Simulation summary

- AlPd6Ta [P4/mmm], In substituting for Pd (next to 4 Al and 8 Pd), 1-in-24 replacement: rMS-RPBEl (remark: doubtful: it includes the strain energy of another functional's geometry) substitution energy 1.0 eV
- CaN2Sn [R-3m], (11-20)-oriented surface, 13.2 Å thick film: PBEsol ionization potential (IP) 3.9 eV
- Al3BP4 [Cm]: r²SCAN ⟨d_NN⟩ for P 2.121 Å
- N2ScTi2 [Immm]: PET-MAD-S 1.6 (machine-learned potential) cell volume per atom 12 A^3/atom
- La2ScZn [P4mm], (110)-oriented surface, 5.0 Å thick film: r²SCAN workfunction 3.0 eV
- ordered In0.5Al0.5P0.75As0.25 [Cmm2], Cd substituting for Al, 1-in-8 replacement: LDA calculated widest band gap in the vicinity of the Fermi level 1.042 eV, calculated highest occupied to lowest unoccupied eigenvalue gap 0.000 eV
- Ba4Ca5 [I4/mmm], La substituting for Ba, 1-in-12 replacement: r2SCAN+SOC electronic density of states near the Fermi level (within about 0.4 eV) 1.468 states/eV per atom
- Al2Ga2Rh3 [R-3m], (0001)-oriented surface, 13.5 Å thick film: HSE06 electronic density of states near the Fermi level (within about 0.2 eV) 0.415 states/eV per atom
- ZnCd5Be2S4Te4 [Cm]: PBEsol heat of formation -0.5 eV atom⁻¹
- SrZn3 [R-3m]: PBEsol Θ_D (elastic) 252.3 K
- BiPSr2Zn [P21/m]: N12 minimum optical phonon frequency ω_min at the Γ point (imaginary modes negative) 33.98 1/cm
- Pb2SnS3, (100) film, about 8 Å thick ({110} on the underlying cubic axes): HSE06 calculated electronic band gap 1.7 eV
- GaAl3N3P [Amm2], neutral P vacancy, 64-atom cell, from the pure elements: HSE06 (remark: doubtful: it includes the strain energy of another functional's geometry) E_f 0.2 eV
- O2RbSb [C2/c], (001)-oriented surface, 9.3 Å thick film: MACE-MPA-0 (machine-learned potential) surface energy γ 0.3 J/m^2
- iron trialuminide [P42/mnm], (001)-oriented surface, 15.7 Å thick film: HSEsol calculated E_g (direct) 0.596 eV
- CaSi3 [I4/mmm], Bi substituting for Si (site 2 of 2), 1-in-48 replacement: GAM (remark: doubtful: it includes the strain energy of another functional's geometry) substitution energy 2.1 eV
- PdPt5Zn2 [Pbam], Hg substituting for Zn, 1-in-8 replacement: r2SCAN-L (remark: doubtful: it includes the strain energy of another functional's geometry) substitution energy 1.5 eV
- ordered MgTe0.25S0.75 [Cm]: r²SCAN bulk elastic modulus 52 GPa
- ordered Zr0.5Ti0.5Se2 [P2/m], Ag substituting for Zr, 1-in-4 replacement: r²SCAN electronic density of states near the Fermi level (within about 0.4 eV) 0.292 states/eV per atom
- VPt3S2Se6, Rh substituting for Pt (site 3 of 3) in a sheet, 11.1% Rh: r²SCAN net magnetic moment of the simulation cell (spin only) 2 Bohr magnetons, largest local spin magnetic moment μ_spin 1.184 Bohr magnetons
- stannite-type Cu2GeTe4Zn, Pb substituting for Cu, 1-in-8 replacement: r²SCAN a 6.124 Å, cell length c 12.20 Å, mean dopant–neighbour distance over the 4 closest atoms 3.033 Å, relative change in volume per atom 5.045 %
- Al12V [Im-3], (001)-oriented surface, 7.5 Å thick film: PBEsol workfunction 4.1 eV
- Al2PZr6 [P-62m], (10-10)-oriented surface, 6.5 Å thick film: HSE06 workfunction 3.7 eV
- HfN2Zn [P3m1]: r²SCAN heat of formation -1.2 eV atom⁻¹
- Ca2MnO6Sb [C2/m], As substituting for Sb, 1-in-4 replacement: r2SCAN+rVV10 (remark: not the ground state) net magnetic moment of the simulation cell (spin only) 16 Bohr magnetons, largest local spin magnetic moment μ_spin 3.411 Bohr magnetons
- Al2As3Ga4P3 [P-4m2], In substituting for Ga (site 1 of 2), 1-in-16 replacement: PBEsol calculated widest band gap in the vicinity of the Fermi level 1.112 eV, calculated highest occupied to lowest unoccupied eigenvalue gap 1.112 eV
- Cu2Mg4Y3 [C2/m], (100)-oriented surface, 7.7 Å thick film: r²SCAN (remark: doubtful) electronic density of states near the Fermi level (within about 0.2 eV) 0.825 states/eV per atom
- TaW [Fd-3m]: r²SCAN electronic density of states near the Fermi level (within about 0.2 eV) 0.713 states/eV per atom, mean carrier speed at the Fermi energy 6.779 10⁵ m/s
- C3Nb4V2 [P31m], (10-10)-oriented surface, 18.2 Å thick film: PBEsol calculated electronic band gap 0.0 eV
- MnPd8 [I4/mmm], (100)-oriented surface, 8.2 Å thick film: HSE06 calculated electronic band gap 0.0 eV
- AlCu2LaMg [I-4m2], (100)-oriented surface, 8.3 Å thick film: r2SCAN+SOC surface energy γ 1.1 J/m^2
- AgCl3Cs2 [Pnma], neutral vacant Cl site (site 1 of 3), 48-site supercell: PBEsol net magnetic moment of the simulation cell (spin only) 1 Bohr magnetons, largest local spin magnetic moment μ_spin 0.187 Bohr magnetons